Cu(001) on a scheelite-structured HfGeO4(001) substrate; r²SCAN+rVV10; interfacial spacing d: 1.50 Å
Mo(110) on a M′-fergusonite-structured YTaO4(010) substrate; r²SCAN+rVV10; interfacial spacing d: 1.93 Å
Sc(0001) on a β-YF3-structured YF3(010) substrate; r²SCAN+rVV10; interfacial spacing d: 1.14 Å
Pb(111) on TiO2(101) (anatase structure); r²SCAN+rVV10; interfacial spacing d: 2.63 Å